a single Mo adatom on two layers of pseudomorphic W on Ta(110) by RPBE (remark: not checked against measurements; the added element's arrangement is assumed) → minimum activation energy for surface diffusion by hopping 0.809 eV
single Cu self-adatom on Cu(100) under 3% biaxial tension by r2SCAN+rVV10 in VASP (remark: not checked against measurements) → minimum activation energy for surface diffusion by hopping 0.686 eV
single Cu adatom on Mo(110) with Co in a quarter of its top layer by PBEsol (remark: not checked against measurements; the added element's arrangement is assumed) → minimum activation energy for surface diffusion by hopping 0.567 eV, adatom–substrate atom exchange barrier 1.173 eV
lone molybdenum adatom on monolayer MoTe2 by HSE06//r2SCAN+rVV10 (remark: the same calculation in r2SCAN+rVV10 missed its lab check on barriers; the adatom is metastable, as it's lower once it enters or rearranges the surface; functionals disagree on its spin) → minimum activation energy for surface diffusion by hopping 0.159 eV
a single N adatom on bare β-Mo2N(001) by RPBE (remark: the same calculation in r2SCAN+rVV10 missed its lab check on barriers) → minimum activation energy for surface diffusion by hopping 1.118 eV, Ed (hopping, second easiest direction) 2.219 eV
one Cu adatom on 0.25 ML C/Rh(111) by r2SCAN+rVV10 (remark: not checked against measurements; the slab's magnetism may be an artefact; the added element's arrangement is assumed) → minimum activation energy for surface diffusion by hopping 0.391 eV
a single Ir adatom on Ir(111) with Ni in a quarter of its top layer by RPBE (remark: not checked against measurements; the added element's arrangement is assumed) → minimum activation energy for surface diffusion by hopping 0.713 eV, adatom–substrate atom exchange barrier 1.357 eV
a single Mo adatom on Mg(0001) by RPBE (remark: the same calculation in r2SCAN+rVV10 missed its lab check on barriers) → minimum activation energy for surface diffusion by hopping 0.033 eV
isolated Ru atom adsorbed on W(110) covered by two pseudomorphic Nb overlayers by RPBE (remark: not checked against measurements; the added element's arrangement is assumed) → minimum activation energy for surface diffusion by hopping 0.389 eV
a single Ni adatom on Ni(111) under 1.5% of biaxial tension by RPBE (remark: not checked against measurements) → minimum activation energy for surface diffusion by hopping 0.094 eV
single Cu adatom on Ru(0001) with Sb in a quarter of its top layer by PBEsol (remark: not checked against measurements; the added element's arrangement is assumed) → minimum activation energy for surface diffusion by hopping 0.580 eV, adatom–substrate atom exchange barrier 1.050 eV
a single Al adatom on Si(111), with one H on each top Si atom by r2SCAN+rVV10 (remark: this method missed its lab check on barriers; the adatom is only metastable, as it can react with the surface; may depend on the cell and k-mesh) → minimum activation energy for surface diffusion by hopping 0.053 eV
a single Mo adatom on Co(0001) with Mo in a quarter of its top layer by RPBE (remark: not checked against measurements; the added element's arrangement is assumed) → minimum activation energy for surface diffusion by hopping 0.468 eV
lone tungsten adatom on a pseudomorphic Ag monolayer film on Pt(111) by PBEsol (remark: not checked against measurements; the added element's arrangement is assumed) → minimum activation energy for surface diffusion by hopping 0.056 eV
single Pt adatom on clean TiN(100) by r2SCAN+rVV10 (remark: this method missed its lab check on barriers; the program warned about an electronic state) → minimum activation energy for surface diffusion by hopping 0.103 eV
single Mn adatom on clean AlN(10-10) by r2SCAN+rVV10 (remark: this method missed its lab check on barriers) → minimum activation energy for surface diffusion by hopping 0.349 eV, Ed (hopping, second easiest direction) 1.360 eV